According to DD-PBE0 on HSE06 geometries, the Hf-Hf pair (Hf_Al–Hf_Al) in α-Al2O3 (space group R-3c) (charge 0, spin 1, about Ci symmetry, nucleus: Al with 6 O at 1.84 to 2.01 Å, 3.57 Å from the atom with the most spin, mean of 2 alike) (remark: the ground state is unsure; the isotropic part lacks core polarization) has a ²⁷Al Fermi contact coupling A_iso of 6.04 MHz and a ²⁷Al anisotropic hyperfine constant b (A∥ = a + 2b) of 0.44 MHz.
According to r²SCAN on r²SCAN+rVV10 geometries, a surface Hf atom (bonded to 4 O and 2 F, and to F of the adsorbate; 1.5 Å below the adsorbate-free surface's top heavy atom) beside reacted NF3 (split into NO (with O from the slab, with no bond to the surface) and 3 × F (on Hf)) on HfO2(001) (monoclinic, fluorinated, bridging F: 7.6 nm⁻²) (surface concentration Γ = 0.95 nm⁻²) (remark: one of several forms of this termination; the surface is metastable, as it has a lower form; other products may be lower) has a ground-state QTAIM charge of Hf of 2.72 e and a final-state partial charge on Hf from Bader analysis, including the charge of the core hole of 2.89 e.
At the DFT-PBEsol level, the band of the Si-O stretch of O bonded to Hf and Si (one mode per cell) at the reacting site after the step O-H* + Hf(NMe2)4 → O-Hf(NMe2)3* + HNMe2 on OH/NH-terminated β-Si3N4(0001) (6.0 OH nm⁻², 6.0 NH nm⁻²) (A_cell = 1.5 nm²) (remark: such values missed their lab check in r2SCAN+rVV10; the product may have lower forms) shows a harmonic normal-mode frequency of 978 cm^-1.
According to r²SCAN ΔSCF on r²SCAN+rVV10 geometries, an O atom (in C4H10O2Sb; bonded to C and Sb; accepting an H bond from O) of the adsorbed product of the step O-H* + Sb(OEt)3 → O-Sb(OEt)2* + EtOH on OH-terminated α-cristobalite SiO2(101) bearing 4.9 single Si–OH groups per square nanometer (surface concentration Γ = 0.61 nm⁻²) (remark: its lab check passed, but had no case like this; the product may have lower forms; less sure, as electrons probably drifted into a level that the hole pulls down) has an O 1s BE (vs. E_vac of the adsorbate-free surface, one-point calibration to experiment) of 537.19 eV, an O 1s core-level shift with respect to the substrate line of -0.78 eV and a final-state component of the O 1s CLS (referenced to the substrate line) of -0.68 eV.
At the HSE06+rVV10 on r²SCAN+rVV10 geometries level, Pb adatom on free-standing single-layer 1H-MoS2 containing three empty S columns about one ring (remark: the same calculation in r2SCAN+rVV10 missed its lab check) shows a binding energy at the most stable site, relative to the free atom (positive = bound) of 4.55 eV, a ΔETS for atom permeation, referenced to the gas-phase atom of -2.68 eV, a ΔE at the most stable site, relative to an adatom on the defect-free sheet of -3.45 eV and an ETS for penetration vs. adatom on the pristine sheet of -1.58 eV.
At the harmonic transition-state theory on rev-vdW-DF2 level, the reaction SiBr2* → SiBr* + Br* on Si-terminated ZrSi2(021) (axes c < a < b) (remark: this method missed its lab check on barriers) shows a log10(k1/s⁻¹), forward step, T = 200 °C of 10.9, a log10(k1/s⁻¹), forward step, T = 300 °C of 11.1, a log10(k1/s⁻¹), forward step, T = 400 °C of 11.3, a log10 of the reverse rate constant in s⁻¹ at 300 °C, per site at unit coverages of 2.8 and a log10 of the reactive sticking probability at 300 °C of 0.0.
According to RPBE//r²SCAN+rVV10, the etch step (*Ge)(*GeH)2Ge• + Cl2(g) → (*Ge)(*GeH)2GeCl + Cl(g) (the dangling bond taking Cl from Cl2) on Ge(110) surface with each topmost Ge atom bonded to one H atom (1.36 nm² slab model) (remark: r2SCAN+rVV10 missed its lab check on barriers; no saddle was found; other bonds change too; semilocal DFT tends to lower or remove radicals' barriers; the barrier from the intact adsorbed state is unknown) has an overall activation energy (maximum energy rise from any state to any later state, desorption included) of 1.39 eV.
According to RPBE, diffusion of H within the plane of the Σ3 (111)/[1-10] symmetric tilt GB of FCC Ir (remark: the same calculation in r2SCAN missed its lab check) has an E_seg relative to the most stable bulk Ir site (negative = bound) of 0.00 eV.
According to r²SCAN+rVV10, the etch reaction SnF4(s) + 4 NH3(g) → Sn(NH2)4(g) + 4 HF(g) of periodic bulk crystal of SnF4 (space group I4/mmm) has a total reaction energy per atom removed of 4.41 eV.
At the HISS level, Os on Al's site in wurtzite AlN (space group P63mc) (net spin 1 μB at charge 0 and 2 μB at charge -1) (remark: this method missed its lab check) shows a (0/1-) level relative to the valence band maximum of 4.29 eV and a (0/1-) level's depth below the conduction band minimum of 2.32 eV.
At the optB88-vdW//rev-vdW-DF2 level, the reaction Ru(tmm)(CO)3* + O* → Ru(tmm)(CO)2* + CO2* on Ru(10-15) precovered with 8.9 O per nm² (1.69 nm² cell, tmm: trimethylenemethane) (remark: the same calculation in rev-vdW-DF2 missed its lab check on clean surfaces' barriers; the layer rearranges into a higher form than its reference, and a lower one may exist; an adsorbed state may be short-lived; the layer rearranges into a lower form than its reference; the layer has a lower arrangement that the search missed; the barrier may be far too high, as the path may not begin at the reactant's lowest pose; the search may have missed a lower arrangement of the layer; the barrier may be too low, as DFT didn't follow the whole path; DFT didn't follow the whole path) shows a transition-state energy relative to the separately adsorbed reactants of 1.61 eV.
At the HISS level, an O vacancy with added 2 H near the interface of monoclinic HfO2(001) on amorphous SiO2 (0.7 Å into the monoclinic HfO2 from interface 1) (remark: one site in one model; the same calculation in HSE06 missed its lab check) shows a +2/0 transition energy with respect to the valence-band top of monoclinic HfO2 of 4.40 eV, a 0/-1 transition energy with respect to the valence-band top of monoclinic HfO2 of 6.28 eV and a -1/-2 transition energy with respect to the valence-band top of monoclinic HfO2 of 6.31 eV.
At the DD-RSH-CAM level, Er on Ga's site in Ga7AlAs8 (space group F-43m) (an ordered alloy, on the 24g site with 4 As neighbours at a mean 2.46 Å) shows a d_min(Er–As), q = 0 of 2.70 angstrom and an off-center displacement of Er (charge state 0) of 0.12 angstrom.
At the r²SCAN-D4//ωB97X-D3(BJ) level, gaseous Cr(CO)5(PH3) (name: pentacarbonyl(phosphine)chromium) (remark: not checked against measurements; the double hybrid and the other functionals disagree) shows a vertical IE of 8.19 eV and an adiabatic ionization energy of 7.95 eV.
According to HSE06 on r²SCAN geometries, iron on the indium sublattice at the In-core 30° Shockley partial dislocation in InP (space group F-43m) (Burgers vector 1/6⟨112⟩, line along ⟨110⟩, glide plane (111), core structure: glide set, with its core atoms paired along the line, one defect per 16.7 Å of line) (remark: the same calculation in r2SCAN missed its lab check in Si) has an Eb to the dislocation (q = 0, Eb > 0 attractive) of 0.45 eV.
At the HSE06 on r²SCAN geometries level, an O atom (bonded to 4 Zn; 3.24 Å from the defect) at interstitial H (charge -1; as H on metal; nearest metals Zn at 1.7 Å, Zn at 1.8 Å, Zn at 2.2 Å, Zn at 2.7 Å and Zn at 2.7 Å) in a-In-Zn-O (cation ratio In:Zn = 1:5) (remark: such values missed their lab check; a learned potential made the glass; usually not the lowest form at this charge) shows a ¹⁷O NMR quadrupolar coupling parameter C_Q of -1.74 MHz.